Simulation summary

Co2OTe (space group P3m1, No. 156) (+2.4% [11-20] uniaxial strain) was studied in PET-OMat-S (machine-learned potential) (remark: doubtful: it relaxed to a cell whose proportions differ from the given one's by over 8%), where its strain-induced change in total energy equals 1.257 meV per atom and its σ (uniaxial, tension positive) equals 0.846 GPa. TiZrBa2O6 (space group P4/mmm, No. 123) ((100) biaxial strain, ε_∥ = +1%, ε_⊥ = 0) was studied in rigid-ion Morse (force field), where its strain-induced change in total energy equals 3.442 meV per atom and its ⟨σ_∥⟩ (tension positive) equals 3.866 GPa.